First-principles data

gaseous ScBr3, partial pressure 10 Pa in 100 Pa of N2 | unimolecular rate theory on ωB97M-V//PBE0-D3(BJ) (remark: this method missed its lab check on main-group rates; the vapour is mostly oligomers, which may decompose faster; faster routes may be missing; unsure, as CCSD(T) disagrees) | upper bound on the total one-step unimolecular decomposition rate through monomers, as log10(k/s⁻¹), at 100 °C -49.1 | upper bound on the total one-step unimolecular decomposition rate through monomers, as log10(k/s⁻¹), at 200 °C -34.6 | upper bound on the total one-step unimolecular decomposition rate through monomers, as log10(k/s⁻¹), at 300 °C -25.2 | upper bound on the total one-step unimolecular decomposition rate through monomers, as log10(k/s⁻¹), at 400 °C -18.7
(001)-oriented ferroelectric BaTiO3 film (P4mm) sandwiched between short-circuited nickel-terminated NiAl(001) electrodes, 16 cation planes thick, ending in TiO2 below and BaO above, CsCl-type NiAl strained to fit the film, abrupt single-domain model, polarized toward the top interface, reached by spontaneous reversal from the opposite polarity, at the interface that the polarization points away from | r²SCAN+rVV10 (remark: not checked against measurements) | number of contacts per unit area between film Ti and electrode Al atoms 6.4 per nm² | shortest Ti(film)–Al(electrode) distance 3.35 Å | mean contact distance d(Ti_film–Al_electrode) 3.35 Å